DFT results

## TiSi2 (titanium silicide) (space group Fddd), gallium replacing titanium
optB86b-vdW on r²SCAN geometries results
remark: not checked against measurements
solution energy (against bulk Ga and bulk Ti): 3.84 eV

## gas-phase dissociative ionization e⁻ + c-C4H7F → C4H7 (SMILES [CH]1CCC1) + F⁺ + 2 e⁻, parent molecule: fluorocyclobutane
ωB97M-V//ωB97X-D3(BJ) results
thermochemical threshold energy at 0 K: 22.42 eV

## gas-phase reaction GaBr3(PMe3) → GaBr3 + PMe3
a collision-limit estimate on r²SCAN-D4//PBE0-D3(BJ) results
remark: not checked against measurements
log10 of an upper bound on the high-pressure rate constant in s⁻¹ (200 °C): 1.9
log10 of an upper bound on the high-pressure rate constant in s⁻¹ (300 °C): 4.9
log10 of an upper bound on the high-pressure rate constant in s⁻¹ (400 °C): 6.9

## InGaZnO4 (space group P2/m), vacancy of Ga, Ga and Zn ordered in rows, charge -2, spin 1/2, about Cs symmetry, nucleus: In with 6 O at 2.09 to 2.25 Å, 4.81 Å from the atom with the most spin, mean of 2 alike
DD-PBE0 on HSE06 geometries results
remark: this charge is never the stable one; a lower, rearranged state exists; the state is in doubt
quadrupole coupling eQVzz/h of ¹¹⁵In: 195 MHz
net spin on the atom (in its Voronoi cell): 0.000 electrons

## amorphous In-Ga-O with In:Ga = 3:1, O atom (bonded to 2 In and 1 Ga; to 3 In and 1 Ga without the defect; 2.26 Å from the defect) at an O vacancy (charge 0; the missing O was bonded to 3 In and 1 Ga; nearest metals Ga at 1.5 Å, In at 1.8 Å, In at 2.4 Å, In at 3.3 Å and Ga at 3.3 Å)
LAK on r²SCAN geometries results
remark: such values missed their lab check; a learned potential made the glass
quadrupole coupling C_Q of ¹⁷O: 4.41 MHz

## loss of a neutral As atom on electron ionization of gaseous As(NH2) to leave NH2⁺ and 2 free electrons
ωB97M-V//ωB97X-D3(BJ) results
remark: not checked against measurements; a ground state's spin is unsure
thermochemical threshold energy at 0 K: 13.75 eV

## initially bare RuAl(110), after adsorbing 12.0 I per nm², reaction 1/2 I2(g) → I(surface), 1.00 nm² cell
rev-vdW-DF2//r²SCAN+rVV10 results
remark: r2SCAN+rVV10 missed its lab check; a rebuilt layer, which a real surface needn't reach; r2SCAN+rVV10's magnetism here may be an artefact
mean reaction energy (from zero up to this coverage): -1.19 eV
mean reaction energy (from 8.0 per nm² up to this coverage): -0.25 eV

## am-HfO2 with 6.7 F per nm² of surface, ligand transfer F* + Zn(CH3)2 → CH3* + ZnF(CH3), which hands CH3 to a top Hf atom (originally bonded to 5 F and 1 O), lateral cell area of 1.19 nm²
ωB97M-V//r²SCAN+rVV10 results
remark: not checked against measurements; one patch of a glass that a learned potential made; the surface is metastable, as it has a lower form
adsorption energy before reaction (negative if bound): -0.96 eV
reaction energy (from the separated reactants to the separated products): 1.16 eV
reaction energy (from the separated reactants to the adsorbed products, before desorption): 0.00 eV
desorption energy of the gaseous product: 1.16 eV